Simulation summary

compound & system & theory & closest approach of the molecule's H to any surface Mo atom [angstrom] & Mo height of the precursor above the pristine layer's top heavy atom [angstrom] & sum of the Bader net atomic charges over the adsorbed molecule [e] \\
\hline
bare molybdenum(110) & bis(tert-butylimido)bis(dimethylamido)molybdenum adsorbed on a full inhibitor layer of 3-hexyne (bound by hexyne → C6H9* + ½ H2; 3.3 per nm²), less one molecule per cell,, simulation cell cross-section 1.54 nm² & r²SCAN+rVV10 & 2.67 & 2.4 & -0.02 \\